{"formula": "Ta2C (ditantalum carbide)", "sg": "Pnnm", "xc": "r2SCAN", "remark": "metallic, and in good metals electrons carry most of the heat", "Wiedemann–Franz estimate of κe at room temperature [W m⁻¹ K⁻¹]": 35, "bulk/shear modulus ratio": 1.81, "longitudinal sound velocity [km/s]": 5.64, "vt [km/s]": 3.18, "average sound velocity [km/s]": 3.53, "Debye temperature (ΘD) [K]": 439, "amorphous limit of the lattice thermal conductivity [W m⁻¹ K⁻¹]": 1.2}
{"formula": "CePtBr6", "sg": "C2/m", "xc": "r²SCAN+rVV10", "energy spacing of the two uppermost valence bands [eV]": 0.39}